{"compound": "AlN", "system": "(Mg_{Al}–Ca_{Al}) defect complex, charge -1, spin 1/2, about Cs symmetry, nucleus: Al with 4 N at 1.86 to 1.89 Å, 1.86 Å from the atom with the most spin, mean of 2 alike", "method": "PBEsol on HSE06 geometries", "quadrupole coupling eQVzz/h of ²⁷Al [MHz]": -3.77, "net spin on the atom (in its Voronoi cell) [electrons]": 0.000}